NiTeO₄ (Imma, No. 74), (110) surface, 4.3 Å thick film | HSE06 (remark: not the ground state) | mean nearest-neighbor separation: 1.882 Å | z_max − z_min of the slab's atomic positions: 3.062 Å | smallest interatomic separation: 1.830 Å
Ti3TaRu4 (P4/mmm), (110) surface, 6.5 Å film | r2SCAN | mean nearest-neighbor separation: 2.609 Å | z_max − z_min of the slab's atomic positions: 4.479 Å | smallest interatomic separation: 2.529 Å
CaMgS₂ (Cmcm, No. 63), (001) surface, 10.9 Å thick film | HSE06 | mean nearest-neighbor separation: 2.543 Å | z_max − z_min of the slab's atomic positions: 8.420 Å | smallest interatomic separation: 2.430 Å
MnFe7 (Cmmm), (100) surface, 4.2 Å film | PBEsol (remark: doubtful) | mean nearest-neighbor separation: 2.378 Å | z_max − z_min of the slab's atomic positions: 3.019 Å | smallest interatomic separation: 2.331 Å